Calculated properties

diamond cubic elemental silicon, Sn_Si-Te_Si pair, charge 0, atom: Te with 3 Si at 2.63 to 2.66 Å and 1 Sn at 2.85 Å, part of the defect / r²SCAN ΔSCF (remark: such values missed their lab check, which had only other elements; one k-point can split like atoms by about 0.3 eV) / initial-state term of ΔEB(Te 3d) (reference: Te on the Si site, defect charge +2): -1.18 eV